AgSbTe(100) surface (space group C2/m)
functional: r2SCAN meta-GGA
work function Φ: 4.5 eV

Ta2Fe3Ga(11-20) surface (space group P63/mmc)
functional: r2SCAN meta-GGA
work function Φ: 4.2 eV